DFT results

| Crystal | Symmetry | Functional | Remark | Result |
|---|---|---|---|---|
| Fm-3m CoSi2(111) on P4/nmm InBi(001), fit 2 | - | r2SCAN+rVV10 | - | ideal work of separation 1.36 J/m^2; shortest nearest-neighbour distance across the interface 2.54 Å; work function difference (CoSi₂ minus InBi) 0.732 eV |
| orthorhombic BiTaO₄(010)/cubic BN(110) junction | - | r2SCAN+rVV10 | - | ideal work of separation 0.328 J/m^2; shortest nearest-neighbour distance across the interface 2.97 Å; interface dipole potential -0.379 eV |
| hexagonal Re(0001)/orthorhombic BaCu₂Se₂(001) junction | - | r2SCAN+rVV10 | this method failed a lab check: work of separation | ideal work of separation 2.65 J/m^2 |
| film of orthorhombic FeSi₂(110) on tetragonal BaCu₂O₂(112) | - | r2SCAN+rVV10 with HSE06 band edges | - | valence band lineup (FeSi₂ measured from BaCu₂O₂) 1.09 eV; conduction band lineup (FeSi₂ measured from BaCu₂O₂) 0.125 eV |
| Fm-3m Au(100) on I4/mmm Ca4As2O(001) | - | r2SCAN+rVV10 with HSE06 band edges | this method failed a lab check: a barrier's change between two metals on one substrate | electron Schottky barrier 0.864 eV; hole Schottky barrier 0.996 eV |
| tetragonal Mo₅Si₃(110)/hexagonal AgCoO₂(0001) junction | - | r2SCAN+rVV10 | - | shortest nearest-neighbour distance across the interface 2.31 Å; interface dipole potential 0.0646 eV |
| hexagonal CaIn₂P₂(0001) with a tetragonal SrNb₄O₆(001) overlayer, coincidence cell 2 | - | r2SCAN+rVV10 with HSE06 band edges | this method failed a lab check: a barrier's change between two metals on one substrate | electron Schottky barrier 1.39 eV; hole Schottky barrier -0.246 eV |
| SrSn0.5Ti0.5O3/SrTiO3 on SrTiO3(001) | - | a dielectric-dependent hybrid + spin-orbit coupling | this method failed a lab check: barrier for electrons | conduction band lineup (SrTiO₃ measured from SrSn₀.₅Ti₀.₅O₃) -1.25 eV |
| orthorhombic PdSi(011)/rhombohedral Ge₄As₂Te₇(0001) junction | - | r2SCAN+rVV10 | - | shortest nearest-neighbour distance across the interface 2.59 Å; interface dipole potential 0.469 eV |
| film of cubic La₂Zr₂O₇(110) on cubic SrTiO₃(110) | - | r2SCAN+rVV10 with HSE06 band edges | - | valence band lineup (La₂Zr₂O₇ measured from SrTiO₃) -0.0957 eV; conduction band lineup (La₂Zr₂O₇ measured from SrTiO₃) 2.12 eV |
| P6/mmm LaCu2(0001) on Fm-3m Cu(111) | - | r2SCAN+rVV10 | - | ideal work of separation 3.10 J/m^2; shortest nearest-neighbour distance across the interface 2.45 Å; work function difference (LaCu₂ minus Cu) -0.598 eV |
| P63/mmc Nb2AlC(0001) on P63/m Ba4Ta2O9(0001) | - | r2SCAN+rVV10 | - | shortest nearest-neighbour distance across the interface 3.21 Å; interface dipole potential 1.47 eV |
| Fm-3m Au(100) on I-42m Ag2BaGeS4(001) | - | r2SCAN+rVV10 | - | shortest nearest-neighbour distance across the interface 2.45 Å; interface dipole potential 0.802 eV |
| 1L-SiH/1L-MoSe₂ | - | HSE06 with r2SCAN's spin-orbit shift | - | computed E_g(MoSe₂) 1.79 eV; computed E_g(SiH) 2.91 eV |
| film of cubic CdS(110) on SnSe(100) (Pnma) | - | r2SCAN+rVV10 with HSE06 band edges | - | valence band lineup (CdS measured from SnSe) -1.45 eV; conduction band lineup (CdS measured from SnSe) -0.319 eV |
| film of cubic Xe(100) on hexagonal BaAgP(101̄0) | - | r2SCAN+rVV10 with HSE06 band edges | - | valence band lineup (Xe measured from BaAgP) -4.85 eV; conduction band lineup (Xe measured from BaAgP) 1.38 eV |
| cubic NdSb(100)/hexagonal InGaO₃(101̄2) junction | - | r2SCAN+rVV10 | this method failed a lab check: work of separation | ideal work of separation 1.33 J/m^2 |
| P4/nmm Bi2OS2(001) on I4/mmm Sr2TiO4(001) | - | r2SCAN+rVV10 | - | ideal work of separation 0.852 J/m^2; shortest nearest-neighbour distance across the interface 2.99 Å; interface dipole potential 1.91 eV |
| film of hexagonal MoSe₂(0001) on orthorhombic Bi₂MoO₆(100) | - | r2SCAN+rVV10 with HSE06 band edges | - | valence band lineup (MoSe₂ measured from Bi₂MoO₆) 2.31 eV; conduction band lineup (MoSe₂ measured from Bi₂MoO₆) 0.662 eV |
| monoclinic MoTe₂(001)/cubic TiC(100) junction | - | r2SCAN+rVV10 | - | ideal work of separation 0.576 J/m^2; shortest nearest-neighbour distance across the interface 2.88 Å; work function difference (MoTe₂ minus TiC) 0.189 eV |
| tetragonal PbTiO₃(100) with a monoclinic ZrTe₃(001) overlayer | - | r2SCAN+rVV10 with HSE06 band edges | this method failed a lab check: a barrier's change between two metals on one substrate | electron Schottky barrier 2.27 eV; hole Schottky barrier 0.591 eV |
| film of tetragonal KN₃(001) on cubic BaSnO₃(110), coincidence cell 2 | - | r2SCAN+rVV10 with HSE06 band edges | - | valence band lineup (KN₃ measured from BaSnO₃) 1.88 eV; conduction band lineup (KN₃ measured from BaSnO₃) 4.82 eV |
| Sn on AlAs(001) | - | r2SCAN | - | energy per unit interface area 0.532 J/m^2 |
| film of trigonal SrMg₂As₂(101̄1) on cubic Ge(111), coincidence cell 3 | - | r2SCAN+rVV10 with HSE06 band edges | - | valence band lineup (SrMg₂As₂ measured from Ge) -0.895 eV; conduction band lineup (SrMg₂As₂ measured from Ge) 0.293 eV |
| TiNb3C4 | Cmmm | r2SCAN | - | r²SCAN adhesion energy per unit area on ruthenium (0001) 2.88 J/m^2 |
| tetragonal Mo₂N(001)/monoclinic Ga₂O₃(100) junction | - | r2SCAN+rVV10 | this method failed a lab check: work of separation | ideal work of separation 2.24 J/m^2 |
| P6/mmm VB2(10-11) on Fm-3m Ca(100) | - | r2SCAN+rVV10 | - | ideal work of separation 2.14 J/m^2; shortest nearest-neighbour distance across the interface 2.51 Å; work function difference (VB₂ minus Ca) 1.89 eV |
| tetragonal ZrAl₃(001)/tetragonal YB₄(110) junction | - | r2SCAN+rVV10 | - | ideal work of separation 2.92 J/m^2; shortest nearest-neighbour distance across the interface 2.12 Å; work function difference (ZrAl₃ minus YB₄) -0.610 eV |
| film of cubic K₂Pt(111) on rhombohedral Al₂O₃(011̄2) | - | r2SCAN+rVV10 with HSE06 band edges | - | valence band lineup (K₂Pt measured from Al₂O₃) 2.53 eV; conduction band lineup (K₂Pt measured from Al₂O₃) -3.84 eV |
| cubic Pt(100)/cubic FeS₂(100) junction | - | r2SCAN+rVV10 | this method failed a lab check: work of separation | ideal work of separation 2.76 J/m^2 |
| β-Ga₂O₃/β-Al₁.₂₅In₀.₂₅Ga₀.₅O₃ heterostructure on a (001) β-Ga₂O₃ substrate | - | a dielectric-dependent hybrid + spin-orbit coupling | this method failed a lab check: barrier for holes | valence band lineup (β-Ga₂O₃ measured from β-Al₁.₂₅In₀.₂₅Ga₀.₅O₃) 0.231 eV |
| tetragonal In(101)/cubic LaZn(111) junction, coincidence cell 3 | - | r2SCAN+rVV10 | - | ideal work of separation 1.99 J/m^2; shortest nearest-neighbour distance across the interface 2.91 Å; work function difference (In minus LaZn) 1.49 eV |